The reaction O-H* + Ti(NMe2)4 → O-Ti(NMe2)3* + HNMe2 (first ligand exchange) on Si(111), with one OH on each top Si atom (1.15 nm² surface cell) was studied in HSE06-D3(BJ)//r2SCAN+rVV10 (remark: r2SCAN+rVV10 missed its lab check on barriers; the saddle may be that of another motion), where its activation barrier (from an intermediate) equals 0.09 eV, its transition-state energy (relative to the separated reactants) equals -0.77 eV, its reverse barrier (from the adsorbed products) equals 0.94 eV and its overall barrier (largest rise from any state to a later one, desorption included) equals 0.37 eV.
Within PBEsol on r2SCAN geometries, one impact of a neutral 25 eV Ar atom on adsorbate-free buckled-dimer Ge(100)-p(2×2) surface (normal incidence aimed 1.00 Å from one Ge and 1.57 Å from another, these lying 1.6 Å and 3.0 Å below the top respectively, slab at 0 K) (remark: not checked against measurements; not converged with the k-mesh; one trajectory, not a mean) is found to have a lasting energy change (of the relaxed slab and whatever left it, at rest, over the untouched slab and the free projectile) of 3.93 eV.
Within r²SCAN, Ge-doped tetragonal Hf$_{0.75}$Zr$_{0.25}$O$_{2}$ (P42/nmc) with 6.25% of the cation sites substituted (fully relaxed, single Hf$_{23}$Zr$_{7}$Ge$_{2}$O$_{64}$ SQS) (remark: the same calculation in r2SCAN+rVV10 missed its lab check; the tetragonal cell is distorted, and is tetragonal only on average; the cell is held, and may deform if free) is found to have a mean static permittivity (at fixed strain) of 46.1, a lowest principal static permittivity (at fixed strain) of 18.8, a middle principal static permittivity (at fixed strain) of 52.3 and a highest principal static permittivity (at fixed strain) of 67.1.
Within RPBE ΔSCF on r2SCAN+rVV10 geometries, a C atom (bonded to H and 2 C; one of 5 alike) of intact adsorbed (benzene)(1,3-cyclohexadiene)ruthenium on (0001) face of ruthenium with 25% of its hcp hollows filled by oxygen in a 2×2 superstructure (surface coverage 0.99 nm⁻²) (remark: not checked against measurements; partly dissociated, with a bond stretched by over 18%; at best metastable, as a reacted form is lower) is found to have a core-level C 1s binding-energy shift (relative to C bonded to H, 2 C and Ru in gaseous Ru(C6H6)(chd), a mean over 6 such atoms, after adding the adsorbate-free surface's work function) of -1.22 eV.
Within HSE, a Bi atom occupying a Ga lattice site (Bi$_{Ga}$) in β-gallium oxide (charge +1, spin 1/2, on the Ga site with 6 O at a mean 2.00 Å, about Cs symmetry, nucleus: O with 2 Ga at 1.86 to 1.97 Å and 1 Bi at 2.14 Å, 2.14 Å from the atom with the most spin, mean of 2 alike) is found to have a net p spin on the atom (in its PAW sphere) of 0.136 electrons.
The La vacancy complexed with a Hf atom occupying an Al lattice site (V$_{La}$–Hf$_{Al}$) in rhombohedral perovskite lanthanum aluminate (in the q = -2 charge state) was studied in r²SCAN, where its Bader charge of La (one atom 5.6 Å from the defect's centre) equals 2.13 e.
layered hexagonal (held flat) ZnO with Ce on 4.17% of the cation sites and compensating vacancies on 4.17% of the cation sites (stress-free, one quasi-random Zn44Ce2O48 cell) was studied in DFT-LDA (remark: not checked against measurements), where its energy relative to the wurtzite phase equals 128.4 meV per formula unit.
The reaction O-H* + WF6 → O-WF5* + HF (first ligand exchange) on hydroxylated (110) face of rutile SnO$_{2}$ with 4.7 terminal OH and 4.7 bridging OH per nm² (surface cell area 1.29 nm²) was studied in r2SCAN+rVV10 (remark: not checked against measurements; sensitive to the slab's thickness), where its reaction energy (from the separated reactants to the separated products) equals -0.07 eV, its reaction energy (from the separated reactants to the separated products, at the best site found) equals -0.43 eV, its reaction energy (from the separated reactants to the adsorbed products, before desorption) equals -0.74 eV and its desorption energy of the gaseous product equals 0.67 eV.
Within DD-RSH-CAM, a Ni interstitial (Ni$_{i}$) in cubic Al$_{4}$Sb$_{3}$As in P$\bar{4}$3m (chemically ordered alloy) (remark: a lower state may be missing; a further charge may be stable; this method missed its lab check) is found to have a highest stable charge of 2 e and a lowest stable charge of 0.00 e.
Within ωB97X-D3(BJ), the gas-phase protolysis Rh(C2H4)2(acac) + PH3 → Rh(C2H4)2(PH2) + Hacac (Hacac: acetylacetone (enol), acac: acetylacetonate) is found to have a reaction entropy at 298 K and 1 bar of 47.4 J/(mol K) and a zero-point contribution to the reaction enthalpy of 4.9 kJ/mol.
Within TASK, missing O atom with H added, near the boundary of amorphous HfO$_{2}$ on amorphous SiO$_{2}$ (z = 1.5 Å into amorphous SiO$_{2}$, with z = 0 at interface 1) (remark: one site in one model; shallow levels aren't counted; the passivant doesn't stay bonded at the defect; the defect moves or rebonds away from this site; includes a wider rearrangement of the stack; its depth differs with its charge) is found to have a stable charge with the Fermi level at the VBM of amorphous HfO2 of 3 e and a stable charge with the Fermi level at the CBM of amorphous HfO2 of -1 e.
The etch step *NH2 + *NH → *N + NH3(g) (NH3 forming from NH2 and a neighbouring NH; once the site has reacted with 3 HBr) on unpassivated AlN(10$\bar{1}$0) surface (0.93 nm² supercell) was studied in transition-state theory on HSE06-D3(BJ)//r2SCAN+rVV10 (remark: not checked against measurements; the initial surface may have a lower form; the products lie above the transition state), where its log10 of the rate constant of crossing the barrier in s⁻¹ (25 °C) equals -39.1, its log10 of the rate constant of crossing the barrier in s⁻¹ (250 °C) equals -16.5 and its log10 of the rate constant of crossing the barrier in s⁻¹ (600 °C) equals -4.4.